Ni<sub>3</sub>Si [Pm-3m], gallium diffusing by the vacancy mechanism, substitutional on the Ni site, paired with V_Ni; r²SCAN (remark: not checked against measurements; an upper bound; activation energies built on it missed their lab check); migration barrier in all three dimensions 1.11 eV; E<sub>saddle</sub>,max (solute hops) − E<sub>min</sub> (solute–vacancy pair) 0.76 eV
TiSi2 [Fddd], Os migration by the interstitial mechanism, axes a < b < c; RPBE on r²SCAN geometries (remark: not checked against measurements); activation energy for migration in the [110] direction 0.48 eV; migration barrier in all three dimensions 0.56 eV; transition-state solution energy of Os, highest saddle, vs. elemental bulk Os 3.19 eV
diffusion of the interstitial H in bulk Al3Sc; rev-vdW-DF2 (remark: the same calculation in r2SCAN missed its lab check); barrier to migration 0.15 eV
Ti2AlC [P63/mmc], Sc migration by the vacancy mechanism, on Al's site, paired with a vacancy of Al; PBEsol on r²SCAN geometries (remark: not checked against measurements; a structure wasn't relaxed in its final electronic state; activation energies built on it missed their lab check); migration energy in the (001) plane 0.99 eV; E<sub>saddle</sub>,max (solute hops) − E<sub>min</sub> (solute–vacancy pair) 0.70 eV
diffusion of the pair of substitutional Ti and a vacancy on Ni sites in bulk CsCl-type NiAl; GGA-PBEsol (remark: not checked against measurements); barrier to migration 2.73 eV
Os [P6<sub>3</sub>/mmc], nickel diffusing by the vacancy mechanism, substitutional on the Os site, paired with V_Os; optB86b-vdW on r²SCAN geometries (remark: not checked against measurements); migration energy in the (001) plane 2.71 eV; upper bound on the migration barrier for three-dimensional diffusion 2.81 eV; E<sub>saddle</sub>,max (solute hops) − E<sub>min</sub> (solute–vacancy pair) 1.79 eV; solute–vacancy binding enthalpy at 0 K (positive when the pair is bound) 0.21 eV
NiSi [Pnma], rhodium diffusing by the vacancy mechanism, starting pair Rh_Si–V_Si, lowest pair with Rh at Ni's site, cell axes with b < a < c; r²SCAN (remark: not checked against measurements; an upper bound; activation energies built on it missed their lab check); activation energy for migration in the [010] direction 1.38 eV; upper bound on the migration barrier for three-dimensional diffusion 1.66 eV; E<sub>saddle</sub>,max (solute hops) − E<sub>min</sub> (solute–vacancy pair) 1.25 eV
diffusion of the O vacancy along the Σ5 (310)[001] symmetric tilt grain boundary in rock-salt MgO, charge +2; DD-PBE0 (remark: the same calculation in r2SCAN missed its lab check; no finite-size charge correction); migration barrier E<sub>m</sub>, [001] direction 1.58 eV; migration barrier E<sub>m</sub>, [1-30] direction 2.21 eV; lowest-direction migration energy relative to bulk -0.64 eV
NbB<sub>2</sub> [P6/mmm], chromium diffusing interstitially; PBEsol on r²SCAN geometries (remark: not checked against measurements); migration energy in the (001) plane 1.36 eV; migration barrier in all three dimensions 2.44 eV; transition-state solution energy of Cr, highest saddle, vs. elemental bulk Cr 8.52 eV; relative energy of the true interstitial configuration, referenced to the most stable configuration with the atom on a host site 1.29 eV; interstitial migration energy E<sub>m</sub> along a path that never takes a substitutional site 0.08 eV
rhombohedral AlLaO<sub>3</sub> [R-3c], potassium diffusing interstitially, path: the lowest for long-range travel, charge +1; HSE (remark: not checked against measurements); activation barrier for hopping 1.43 eV
ZrSiO4 [I41/amd], Hf migration by the interstitial mechanism, path: the lowest for long-range travel along one line, charge +4; r²SCAN (remark: not checked against measurements); activation barrier for hopping 1.05 eV; volume of migration, defined as +∂E<sub>m</sub>/∂p 2.6 Å³; strain derivative of the migration barrier for biaxial strain in the (001) plane (tensile positive) -327 meV/%; dE_m/dε (uniaxial stress ∥ [100], tensile ε > 0) -156 meV/%
Pd<sub>2</sub>Si [P-62m], bismuth diffusing by the vacancy mechanism, substitutional on the Pd site, paired with V_Pd; r²SCAN (remark: not checked against measurements; activation energies built on it missed their lab check); migration energy in the (001) plane 1.32 eV; upper bound on the migration barrier for three-dimensional diffusion 2.63 eV; E<sub>saddle</sub>,max (solute hops) − E<sub>min</sub> (solute–vacancy pair) 1.32 eV
HfC [Fm-3m], iridium diffusing interstitially; PBEsol on r²SCAN geometries (remark: not checked against measurements); migration barrier in all three dimensions 1.94 eV; transition-state solution energy of Ir, highest saddle, vs. elemental bulk Ir 9.95 eV; relative energy of the true interstitial configuration, referenced to the most stable configuration with the atom on a host site 1.07 eV; interstitial migration energy E<sub>m</sub> along a path that never takes a substitutional site 0.86 eV
zinc-blende GaP [F-43m], beryllium diffusing interstitially, path: the lowest for long-range travel, charge +2; GGA-PBEsol (remark: not checked against measurements); activation barrier for hopping 0.86 eV; volume of migration, defined as +∂E<sub>m</sub>/∂p -1.5 Å³; biaxial strain sensitivity of the activation energy for migration, (001) plane, tension positive, signed minimum over orientations 3 meV/%; highest slope of migration energy vs. tensile biaxial strain in the (001) plane among hop orientations 12 meV/%; (∂E<sub>m</sub>/∂ε)_min over orientations, uniaxial stress along [110], tension positive -13 meV/%; largest (most positive) strain coefficient of the migration energy among orientations, under uniaxial tension along [110] 19 meV/%
ZrN [Fm-3m], bismuth diffusing by the vacancy mechanism, substitutional on the Zr site, paired with V_Zr; r²SCAN (remark: not checked against measurements; activation energies built on it missed their lab check); migration barrier in all three dimensions 4.24 eV; E<sub>saddle</sub>,max (solute hops) − E<sub>min</sub> (solute–vacancy pair) 1.87 eV
diffusion of the interstitial C along the Σ3 (112)[1-10] symmetric tilt grain boundary in CsCl-type RhAl; r²SCAN (remark: not checked against measurements); migration barrier E<sub>m</sub>, [1-10] direction 1.63 eV; migration barrier E<sub>m</sub>, [11-1] direction 1.69 eV; lowest-direction migration energy relative to bulk 1.06 eV; migration barrier in the easiest direction minus the bulk's, plus the segregation energy -0.98 eV
Al<sub>3</sub>Ru<sub>2</sub> [I4/mmm], rhenium diffusing by the vacancy mechanism, substitutional on the Ru site, paired with V_Ru; PBEsol on r²SCAN geometries (remark: not checked against measurements; activation energies built on it missed their lab check); migration energy in the (001) plane 3.03 eV; upper bound on the migration barrier for three-dimensional diffusion 6.57 eV; E<sub>saddle</sub>,max (solute hops) − E<sub>min</sub> (solute–vacancy pair) 3.10 eV
TiRu [Pm-3m], magnesium diffusing by the vacancy mechanism, substitutional on the Ru site, paired with V_Ru; r²SCAN (remark: not checked against measurements; an upper bound; activation energies built on it missed their lab check); migration barrier in all three dimensions 4.31 eV; E<sub>saddle</sub>,max (solute hops) − E<sub>min</sub> (solute–vacancy pair) 3.48 eV
V<sub>2</sub>N [P-31m], calcium diffusing by the vacancy mechanism, on the V sublattice, in a pair with one V vacancy; PBEsol on r²SCAN geometries (remark: not checked against measurements; activation energies built on it missed their lab check); migration barrier in all three dimensions 3.59 eV; E<sub>saddle</sub>,max (solute hops) − E<sub>min</sub> (solute–vacancy pair) 3.43 eV
monoclinic ZrO2 [P21/c], Pt migration by the interstitial mechanism, path: the lowest for long-range travel along one line, charge +2; GGA-PBEsol (remark: not checked against measurements); activation barrier for hopping 3.63 eV
ZrB2 [P6/mmm], Pd migration by the vacancy mechanism, on Zr's site, paired with a vacancy of Zr; optB86b-vdW on r²SCAN geometries (remark: not checked against measurements; activation energies built on it missed their lab check); migration energy in the (001) plane 4.42 eV; upper bound on the migration barrier for three-dimensional diffusion 7.90 eV; E<sub>saddle</sub>,max (solute hops) − E<sub>min</sub> (solute–vacancy pair) 1.20 eV
3C-SiC [F-43m], sulfur diffusing interstitially, path: the lowest for long-range travel, charge 0; r²SCAN (remark: depends on the cell's size; not checked against measurements); activation barrier for hopping 1.30 eV; volume of migration, defined as +∂E<sub>m</sub>/∂p 0.7 Å³; biaxial strain sensitivity of the activation energy for migration, (001) plane, tension positive, signed minimum over orientations -74 meV/%; highest slope of migration energy vs. tensile biaxial strain in the (001) plane among hop orientations 105 meV/%; (∂E<sub>m</sub>/∂ε)_min over orientations, uniaxial stress along [110], tension positive -63 meV/%; largest (most positive) strain coefficient of the migration energy among orientations, under uniaxial tension along [110] 175 meV/%
zinc-blende ZnS [F-43m], ruthenium diffusing interstitially, path: the lowest for long-range travel, charge 0; HSE (remark: not checked against measurements); activation barrier for hopping 0.62 eV; volume of migration, defined as +∂E<sub>m</sub>/∂p 9.0 Å³; biaxial strain sensitivity of the activation energy for migration, (001) plane, tension positive, signed minimum over orientations -47 meV/%; highest slope of migration energy vs. tensile biaxial strain in the (001) plane among hop orientations -10 meV/%; (∂E<sub>m</sub>/∂ε)_min over orientations, uniaxial stress along [110], tension positive -47 meV/%; largest (most positive) strain coefficient of the migration energy among orientations, under uniaxial tension along [110] 8 meV/%
Ta<sub>2</sub>C [P-3m1], calcium diffusing by the vacancy mechanism, substitutional on the Ta site, paired with V_Ta; PBEsol on r²SCAN geometries (remark: not checked against measurements; activation energies built on it missed their lab check); migration energy in the (001) plane 4.30 eV; upper bound on the migration barrier for three-dimensional diffusion 6.67 eV; E<sub>saddle</sub>,max (solute hops) − E<sub>min</sub> (solute–vacancy pair) 2.95 eV
VN [P-6m2], indium diffusing by the vacancy mechanism, on the V sublattice, in a pair with one V vacancy; RPBE on r²SCAN geometries (remark: not checked against measurements; a structure wasn't relaxed in its final electronic state; activation energies built on it missed their lab check); migration energy in the (001) plane 2.49 eV; upper bound on the migration barrier for three-dimensional diffusion 2.74 eV; E<sub>saddle</sub>,max (solute hops) − E<sub>min</sub> (solute–vacancy pair) 1.31 eV
CaF2 [Fm-3m], N migration by the interstitial mechanism, path: the lowest for long-range travel, charge -1; GGA-PBEsol (remark: not checked against measurements); activation barrier for hopping 0.55 eV
RhSi [Pnma], Co migration by the vacancy mechanism, on Rh's site, paired with a vacancy of Rh, axes b < a < c; optB86b-vdW on r²SCAN geometries (remark: not checked against measurements; an upper bound; activation energies built on it missed their lab check); activation energy for migration in the [010] direction 2.84 eV; upper estimate of the hopping barrier for two-dimensional migration within the (001) plane 2.84 eV; upper bound on the migration barrier for three-dimensional diffusion 2.98 eV; E<sub>saddle</sub>,max (solute hops) − E<sub>min</sub> (solute–vacancy pair) 2.89 eV
Mo<sub>3</sub>Si [Pm-3n], rhodium diffusing by the vacancy mechanism, substitutional on the Mo site, paired with V_Mo; optB86b-vdW on r²SCAN geometries (remark: not checked against measurements; an upper bound; activation energies built on it missed their lab check); activation energy for migration in the [010] direction 2.81 eV; upper bound on the migration barrier for three-dimensional diffusion 2.92 eV; E<sub>saddle</sub>,max (solute hops) − E<sub>min</sub> (solute–vacancy pair) 1.91 eV
MoP [P-6m2], silicon diffusing by the vacancy mechanism, substitutional on the P site, paired with V_P; HSE06 on r²SCAN geometries (remark: not checked against measurements; a hybrid on so coarse a k-mesh is unreliable in a metal; activation energies built on it missed their lab check); migration energy in the (001) plane 2.01 eV
Al<sub>3</sub>Ni<sub>2</sub> [P-3m1], indium diffusing by the vacancy mechanism, In substituting for Ni together with an Ni vacancy as the initial state, whose lowest-energy solute-vacancy complex places In on an Al site; PBEsol on r²SCAN geometries (remark: not checked against measurements; an upper bound; activation energies built on it missed their lab check); migration energy in the (001) plane 2.52 eV; upper bound on the migration barrier for three-dimensional diffusion 2.83 eV; E<sub>saddle</sub>,max (solute hops) − E<sub>min</sub> (solute–vacancy pair) 1.86 eV
NbC [Fm-3m], platinum diffusing by the vacancy mechanism, substitutional on the C site, paired with V_C; r²SCAN (remark: not checked against measurements; activation energies built on it missed their lab check); migration barrier in all three dimensions 3.15 eV; E<sub>saddle</sub>,max (solute hops) − E<sub>min</sub> (solute–vacancy pair) 2.51 eV
Al [Fm-3m], aluminum vacancy diffusion, diffusion of the material's own atoms; RPBE on r²SCAN geometries (remark: not checked against measurements); migration barrier in all three dimensions 0.61 eV